Task: estimate the SCAN result for trigonal VAlC2 (P3m1, No. 156) (remark: doubtful: it includes the strain energy of another functional's geometry).
Answer: formation energy 0.1 eV per atom

Task: estimate the r2SCAN+D3(BJ) result for orthorhombic ordered MoS1.5Te0.5 (Pmn21, No. 31).
Answer: formation energy -0.9 eV per atom

Q: What does WC give for RuMoCN (P63mc) (remark: doubtful: it includes the strain energy of another functional's geometry)?
A: The formation energy is 0.1 eV per atom.

Task: estimate the PBE+D3(BJ) result for monoclinic SnTiZr2Te8 (P2/m, No. 10).
Answer: formation energy -0.6 eV per atom